Computed values

| Formula | System | Theory | Remark | Result |
|---|---|---|---|---|
| clean ruthenium (0001) surface | inhibitor layer of octylphosphonic acid (bound by OctPO3H2 → PC8H18O3* + ½ H2), 1.57 nm² cell, 0.6 molecules per nm² | r²SCAN+rVV10 | - | van der Waals surface coverage 0.40; maximum gap diameter, d_max 7.3 Å; ⟨z_top⟩ of the adsorbed molecules relative to the surface 5.0 Å |
| amorphous HfO2 with 6.7 OH/nm² | reaction C2H5* + H2O → C2H6O + H* at a full inhibitor layer of iodoethane (bound by EtI → C2H5* + I*; 1.7 per nm²), 1.19 nm² cell | r²SCAN+rVV10 | one patch of a glass that a learned potential made | dTS(C–O) of the bond formed in the reaction 1.96 Å; H-O distance at the transition state (a bond that the reaction forms, shorter of two) 1.75 Å; H-O distance at the transition state (a bond that the reaction forms, longer of two) 3.59 Å; O-H interatomic distance at the TS geometry (shorter of two bonds broken in the reaction) 0.97 Å; longer of the two scissile O–H bond lengths in the TS geometry 0.99 Å; dTS(C–O) of the bond cleaved in the reaction 2.07 Å |
| bare TiN(100) | reaction [C4H7O2]* + MoO2Cl2 → Cl* + [C4H7O2]MoO2Cl* at a full inhibitor layer of butanoic acid (bound by nPrCOOH → C4H7O2* + ½ H2; 5.6 per nm²), 1.78 nm² cell | rev-vdW-DF2//r²SCAN+rVV10 | not checked against measurements; from a constrained structure, not a true saddle; the adsorbed precursor is ionized, so this holds only at about one per cell; the constraint may raise the top | activation barrier from the adsorbed state 2.00 eV |
| hydroxyl-covered wurtzite ZnO(0001) (bridging OH coverage 5.6 nm⁻²) | reaction HfCl4 → HfCl3* + Cl* at a full inhibitor layer of aniline (bound by aniline + OH* → C6H6N* + H2O; 4.9 per nm²), less one molecule per cell,, 1.44 nm² cell | rev-vdW-DF2//r²SCAN+rVV10 | not checked against measurements; from a constrained structure, not a true saddle; the polar slab has an unscreened field; the top may be a constrained point on the way into the layer | transition-state energy relative to the separated reactants 0.71 eV |
| clean tungsten (110) surface | tetraisopropoxohafnium adsorbed on a full inhibitor layer of butanethiol (bound by BuSH → C4H9S* + ½ H2; 6.1 per nm²), less one molecule per cell,, 1.48 nm² cell | transition-state theory on r²SCAN+rVV10 | not checked against measurements; the reference layer relaxed to a lower form; with estimated vibrations | log10 of the rate coefficient for molecular desorption in s⁻¹ at 150 °C 12.3 |
| methylated amorphous SiO2 with 2.8 Si-CH3/nm² and 1.4 OH/nm² (model of SiOCH) | reaction Co(CO)3(NO) → Co(CO)2(NO)* + CO at a full inhibitor layer of (dimethylamino)trimethylsilane (bound by SiMe3(NMe2) + H* → SiC3H9* + C2H7N; 0.7 per nm²), 1.45 nm² cell | HSE06-D3(BJ)//r²SCAN+rVV10 | not checked against measurements; its electronic state is in doubt; one patch of a glass that a learned potential made; the slab may have a lower form | reaction energy from the separated reactants to the adsorbed products 0.69 eV; ΔEr for non-interacting reactants going to non-interacting products 0.87 eV |
| amorphous Si3N4 with 4.3 F and 4.3 NH per nm² | reaction F* + Hf(MeCp)2Me(OMe) → OMe* + Hf(MeCp)2MeF (Hf(MeCp)2Me(OMe) = methoxo(methyl)bis(methylcyclopentadienyl)hafnium), 1.16 nm² cell | r²SCAN+rVV10 | its edge-sharing tetrahedra may be unusually reactive; one patch of a glass that a learned potential made; the slab has a lower form | newly formed O-Si bond length in the product 1.62 Å |
| GaN(0001), with OH on three in four of the top Ga atoms and H2O on the rest | reaction O-H* + MoO2Cl2 → O-MoO2Cl* + HCl, 1.05 nm² cell | rev-vdW-DF2//r²SCAN+rVV10 | not checked against measurements; other bonds change too; the polar slab has an unscreened field; the slab has a lower form | reaction energy from the separated reactants to the adsorbed products -0.40 eV; ΔEr for non-interacting reactants going to non-interacting products -0.07 eV; gaseous product desorption energy 0.33 eV |
| hydroxylated m-ZrO2(-111) slab carrying 4.5 bridging OH per nm² | reaction O-H* + HfCl4 → O-HfCl3* + HCl at a full inhibitor layer of acetic acid (bound by AcOH + OH* → C2H3O2* + H2O; 4.5 per nm²), less one molecule per cell,, 1.33 nm² cell, gas at 10 Pa | transition-state theory on r²SCAN+rVV10 | not checked against measurements; with estimated vibrations | log10 of the site-normalized net reaction rate in s⁻¹ at 150 °C, with competing channels neglected 1.9; log10 of the site-normalized net reaction rate in s⁻¹ at 250 °C, with competing channels neglected 4.0; log10 of the site-normalized net reaction rate in s⁻¹ at 350 °C, with competing channels neglected 4.1 |
| clean platinum (111) surface | reaction Ru(cymene)(chd) → C16H21Ru* + H* (by C-H scission; Ru(cymene)(chd) = (1,3-cyclohexadiene)(p-cymene)ruthenium), 1.07 nm² cell | r²SCAN+rVV10 | this method missed its lab check on barriers; a higher saddle may lie on the way; crowded by its periodic images; its electronic state is in doubt; the adsorbed molecule has a nearly broken bond | activation barrier from the adsorbed state 0.99 eV |
| bare Cu(111) | reaction Ru(acac)2(CO)2 → Ru(acac)(CO)2* + acac* (Ru(acac)2(CO)2 = bis(acetylacetonato)dicarbonylruthenium) at a full inhibitor layer of aniline (bound by aniline → C6H6N* + ½ H2; 5.4 per nm²), less one molecule per cell,, 1.48 nm² cell | optB88-vdW//r²SCAN+rVV10 | not checked against measurements; a product has no bond to the surface, and might desorb; a surface atom is drawn up, over an unknown barrier; the inhibitors move aside, over an unknown barrier | reaction energy from the separated reactants to the adsorbed products 1.01 eV |
| Mo(110) surface covered by half a monolayer of oxygen on triply coordinated sites in a (2×1) pattern | reaction Ru(tmm)(CO)3 → RuC6H6O2* + CO* (Ru(tmm)(CO)3 = tricarbonyl(trimethylenemethane)ruthenium) at a full inhibitor layer of (dimethylamino)trimethylsilane (bound by SiMe3(NMe2) → SiC3H9* + C2H6N*; 1.1 per nm²), less one molecule per cell,, 1.82 nm² cell, gas at 10 Pa | transition-state theory on r²SCAN+rVV10 | not checked against measurements; from a constrained structure, not a true saddle; the product can fall back, so it assumes a further step that takes 1 s; with estimated vibrations | log10 of the site-normalized net reaction rate in s⁻¹ at 150 °C, with competing channels neglected -5.5; log10 of the site-normalized net reaction rate in s⁻¹ at 250 °C, with competing channels neglected -7.4; log10 of the site-normalized net reaction rate in s⁻¹ at 350 °C, with competing channels neglected -8.6 |
| amorphous Al2O3 with 7.2 OH/nm² | MoO2Cl2 adsorbed on a full inhibitor layer of butylsilane (bound by SiH3(nBu) + H* → SiC4H11* + H2; 2.7 per nm²), 1.11 nm² cell, gas at 10 Pa | transition-state theory on rev-vdW-DF2//r²SCAN+rVV10 | not checked against measurements; one patch of a glass that a learned potential made; the slab has a lower form; with estimated vibrations | log10 of the fractional coverage of physisorbed or chemisorbed intact molecules in equilibrium with the gas at 400 °C, not counting reactions -9.3 |
| bare NiAl(110) | reaction Hf(NEtMe)4 → C12H31HfN4* + H* (by C-H scission; Hf(NEtMe)4 = tetrakis(ethylmethylamido)hafnium), 0.92 nm² cell | r²SCAN+rVV10 | crowded by its periodic images | dTS(C–H) of the bond cleaved in the reaction 1.67 Å; TS imaginary frequency (lower bound) 325 1/cm; ΔZPE‡ relative to the separated reactants -0.09 eV |
| bare c-TaN(100) (distorted) | reaction [C4H9O3P]H* + MoCl5 → [C4H9O3P]MoCl4* + HCl at a full inhibitor layer of butylphosphonic acid (bound by BuPO3H2 → PC4H10O3* + ½ H2; 5.2 per nm²), less one molecule per cell,, 1.54 nm² cell | r²SCAN+rVV10 | not checked against measurements; a structure isn't fully relaxed; from a constrained structure, not a true saddle; the adsorbed precursor is ionized, so this holds only at about one per cell; the ideal slab's distortion is peculiar to this cell; the reference layer relaxed to a lower form; the true top may be higher | activation barrier from the adsorbed state 2.36 eV |
| 2×1 reconstruction of the Si0.5Ge0.5 (100) surface terminated with one chlorine per dimerized atom | reaction Cl* + Si3H8 → SiH3* + SiH2(SiH3)Cl, 1.22 nm² cell | ωB97M-V//r²SCAN+rVV10 | r2SCAN+rVV10 missed its lab check on barriers; a lower path may exist; one random arrangement of the alloy | activation barrier from the adsorbed state 2.00 eV; transition-state energy relative to the separated reactants 1.61 eV |